Within r2SCAN, Sc3S2 (space group R-3m, no. 166) (remark: metallic, and in good metals electrons carry most of the heat) is found to have an electronic thermal conductivity by Wiedemann Franz at 300 K of 8.3 W/(m K), a bulk over shear modulus of 1.83, a longitudinal sound speed of 6.73 km/s, a transverse sound speed of 3.78 km/s, a mean sound speed of 4.21 km/s, a Debye temperature of 465 K and a minimum lattice thermal conductivity of 1.1 W/(m K).
Within r2SCAN, PrCr2B6 (space group Immm, no. 71) is found to have a field gradient Vzz (Cr) of 3.52 ×10²¹ V/m², a field gradient's asymmetry (Cr) of 0.47, a quadrupole coupling size (Cr) of 12.8 MHz and a highest NQR line (Cr) of 6.62 MHz.
Within r2SCAN, Sc6MnP2 (space group P-62m, no. 189) is found to have a shear modulus of 52.2 GPa, a Young's modulus of 128 GPa, a Poisson ratio of 0.23, a density of 3.65 g/cm³, a hydrostatic bulk modulus of 77.5 GPa and a universal anisotropy index of 0.34.
Within r2SCAN, TaV3Mo8 (space group Cmmm, no. 65) is found to have a plasma frequency of 6.22 eV, a rms Fermi velocity of 6.35 ×10⁵ m/s, a resistivity times mean free path of 9.06 ×10⁻¹⁶ Ω m², a lowest plasma frequency of 5.10 eV, a highest plasma frequency of 6.93 eV and a resistivity times mean free path along best axis of 7.61 ×10⁻¹⁶ Ω m².
Within r2SCAN, MnSc2PuO8 (space group Cmmm, no. 65) is found to have a volume of 12 Å³/atom.
Within HSE06, Pd6Ge2Si (space group P-62m, no. 189) is found to have a theoretical band gap of 0.0 eV.
Within r2SCAN, Eu7H12Br2 (space group P-6, no. 174) is found to have a mean electron effective mass of 2.10 m_e.
K2AuBr2Cl2 (space group Fmmm, no. 69) was studied in r2SCAN+rVV10 shifted to the HSE06 gap, where its theoretical onset above band gap equals 0.25 eV, its onset of direct absorption at 10 per μm equals 1.57 eV, its direct absorption at 589 nm equals 0.00 per μm and its efficiency of an ideal solar cell 0.5 μm thick by direct absorption equals 10.7 %.